When an O atom (bonded to 1 In and 3 Ga at 1.91 to 2.30 Å) in a-InGaZnO₄ (cooling rate 3 K/ps) (defect-free quenched configuration #7) is calculated with r2SCAN with semicore states (remark: such values missed their lab check; a learned potential made the glass), the quadrupole coupling C_Q of ¹⁷O is 2.73 MHz.